C<sub>7</sub>H<sub>14</sub>Cl<sub>2</sub>N<sub>4</sub>O<sub>2</sub>Zn (P-1, no. 2) by r2SCAN+rVV10 => C<sub>44</sub> 6.6 GPa, C<sub>55</sub> 6.1 GPa, C<sub>66</sub> 4.9 GPa, C<sub>14</sub> -0.4 GPa, C<sub>15</sub> -3.6 GPa, C<sub>16</sub> 5.0 GPa
Sc<sub>4</sub>FeSb (C2/c, no. 15) by r2SCAN => C<sub>46</sub> -3.1 GPa
YCuSnSe<sub>3</sub> (P2<sub>1</sub>/m, no. 11) by r2SCAN => C<sub>46</sub> 2.9 GPa
Ca<sub>2</sub>TiIr<sub>4</sub>Ge<sub>3</sub> (P-4m2, no. 115) by r2SCAN => C<sub>11</sub> 203 GPa, C<sub>12</sub> 117 GPa, C<sub>13</sub> 112 GPa, C<sub>33</sub> 232 GPa, C<sub>44</sub> 50.5 GPa, C<sub>66</sub> 82.9 GPa
Y4Ga12Sn (Im-3m) by r2SCAN => C<sub>11</sub> 95.5 GPa, C<sub>12</sub> 62.8 GPa, C<sub>44</sub> 27.9 GPa
NiAu<sub>2</sub>ScO<sub>6</sub> (C2/c, no. 15) by r2SCAN+U => C<sub>46</sub> 28.1 GPa
Sc<sub>6</sub>Sn<sub>2</sub>B (Fm-3m, no. 225) by r2SCAN => C<sub>11</sub> 119 GPa, C<sub>12</sub> 52.0 GPa, C<sub>44</sub> 59.1 GPa
BiTi<sub>2</sub>TaO<sub>8</sub> (C2/m, no. 12) by r2SCAN => C<sub>11</sub> 123 GPa, C<sub>12</sub> 57.4 GPa, C<sub>13</sub> -2.3 GPa, C<sub>22</sub> 336 GPa, C<sub>23</sub> 158 GPa, C<sub>33</sub> 284 GPa
C<sub>6</sub>H<sub>9</sub>GdO<sub>9</sub> (P2<sub>1</sub>, no. 4) by r2SCAN+rVV10 => C<sub>11</sub> 39.9 GPa, C<sub>12</sub> 23.0 GPa, C<sub>13</sub> 11.6 GPa, C<sub>22</sub> 36.1 GPa, C<sub>23</sub> 16.7 GPa, C<sub>33</sub> 41.7 GPa
orthorhombic calcium metagermanate perovskite by r2SCAN => C<sub>44</sub> 134 GPa, C<sub>55</sub> 95.5 GPa, C<sub>66</sub> 150 GPa
BaVF4 (Cmcm) by r2SCAN+U => C<sub>44</sub> 14.0 GPa, C<sub>55</sub> 33.7 GPa, C<sub>66</sub> 10.3 GPa
Au4Ga2Sn5 (C2/m) by r2SCAN => C<sub>46</sub> -11.4 GPa